{"formula": "interstitial W inside the layer in free-standing monolayer WSe2 (2H) under 4% biaxial tension", "xc": "dielectric-dependent range-separated hybrid r²SCAN", "remark": "such values missed their lab check", "transition level above valence band (+1/0) [eV]": 0.72, "transition level below conduction band (+1/0) [eV]": 1.23, "transition level relative to the vacuum level (+1/0) [eV]": -5.13}
{"formula": "a single Hf adatom on Mo(110)", "xc": "PBEsol", "remark": "the same calculation in r2SCAN+rVV10 missed its lab check on metal adatoms", "adsorption energy from the free atom (negative if bound) [eV]": -6.692}
{"formula": "α-cristobalite SiO2(101) terminated by 4.9 non-geminal single silanol groups per nm²", "case": "reaction Al-O-H* + Hf(NMe2)4 → Al-O-Hf(NMe2)3* + HNMe2 (next cycle's ligand exchange; following O-H* + AlMe3 → O-AlMe2* + CH4 and then O-AlMe2* + H2O → O-AlMe(OH)* + CH4 and then O-AlMe(OH)* + H2O → O-Al(OH)2* + CH4; the grafted Al is bonded to one O and one OH of the surface), periodic surface cell, 1.63 nm²", "xc": "ωB97M-V//r²SCAN+rVV10", "remark": "not checked against measurements; other bonds change too", "reaction energy (from the separated reactants to the separated products) [eV]": -0.74, "reaction energy (from the separated reactants to the adsorbed products, before desorption) [eV]": -2.37, "desorption energy of the gaseous product [eV]": 1.63}
{"formula": "amorphous InGaZnO4 (cooled at 3 K/ps)", "case": "In atom (bonded to 6 O; 3.33 Å from the defect) at an O vacancy holding one H (charge +1; as H on metal; the missing O was bonded to 3 Ga; nearest metals Ga at 1.6 Å, Ga at 2.1 Å, Ga at 2.7 Å, Ga at 2.8 Å and In at 3.3 Å)", "xc": "r2SCAN", "remark": "such values missed their lab check, which had only other elements; a learned potential made the glass; includes a lasting rearrangement of the glass", "quadrupole coupling C_Q of ¹¹⁵In [MHz]": 156, "field-gradient asymmetry η": 0.88}
{"formula": "otherwise H-terminated Si(110)", "case": "band of the Si-H stretch of SiH bonded to Ge and two Si (one mode per cell) at the reacting site after the step Cl* + H* → HCl(g) (at two bonded surface atoms (Ge-Cl and Ge-H)), supercell cross-section 1.3 nm²", "xc": "rev-vdW-DF2", "remark": "not checked against measurements; the product may have lower forms", "infrared intensity (per cell, field normal to the surface) [km/mol]": 6.2}
{"formula": "gaseous TaO(OH)3", "xc": "PBE0-D3(BJ)", "shortest Ta-O distance (centre to ligand) [Å]": 1.715, "longest Ta-O distance (centre to ligand) [Å]": 1.901, "intrinsic atomic orbital charge on the central Ta [e]": 1.81, "Bader charge on the central Ta [e]": 2.87}
{"formula": "amorphous HfF4", "case": "reaction Hf* + 4 F* + SiBr4(g) → Hf vacancy + HfF3Br(g) + SiFBr3(g) at a top Hf atom (originally bonded to 6 F), 1.39 nm² cell", "xc": "RPBE//r²SCAN+rVV10", "remark": "r2SCAN+rVV10 missed its lab check on which materials etch; one site of one small amorphous model", "overall reaction energy per atom removed [eV]": 0.47}
{"formula": "monoclinic (P21/c) ZrO2 with Sr on 3.12% of the cation sites and compensating vacancies on 1.56% of the O sites", "case": "clamped to the polar phase's (001) plane at +3% biaxial strain, in its own lowest orientation, one quasi-random Zr31SrO63 cell", "xc": "PBEsol", "remark": "not checked against measurements", "energy relative to the polar Pca21 film [meV per formula unit]": -99.3}
{"formula": "dissociation of gaseous MoOBr⁺ into MoBr and O⁺", "xc": "ωB97M-V//ωB97X-D3(BJ)", "remark": "not checked against measurements", "dissociation energy at 0 K [eV]": 11.61}
{"formula": "the aqueous cleavage of the Si-C bond of Si(CH3)3-CH3 (a cluster model of a low-k organosilicate) by HF2⁻", "case": "3 further explicit waters, etchant at 1 mol/L, an alternative to the lowest path found, direct path with no adduct", "xc": "ωB97M-V/C-PCM//B3LYP-D4", "remark": "this method missed its lab check", "Gibbs energy barrier at 25 °C (largest rise from the reactants or any minimum reached first) [kJ/mol]": 225.2}
{"formula": "3C-SiC (F-43m) containing 1.8×10²¹ cm⁻³ of substitutional N_C (3.7% of the C sublattice)", "case": "periodic dopants in the neutral charge state, lattice vectors of the r2SCAN-relaxed undoped host, spin-orbit effects omitted", "xc": "HSE06 on r²SCAN geometries", "remark": "this method missed its lab check", "calculated change in the band gap (undoped host with as many electrons in jellium) [eV]": -0.076, "optical effective mass (undoped host with as many electrons in jellium) [m_e]": 0.363, "unscreened plasma energy (undoped host with as many electrons in jellium) [eV]": 2.61}
{"formula": "gas-phase dissociative electron attachment e⁻ + SnMe(NH2) → SnMe + NH2⁻", "xc": "ωB97M-V//ωB97X-D3(BJ)", "remark": "not checked against measurements", "thermochemical threshold energy at 0 K [eV]": 2.56}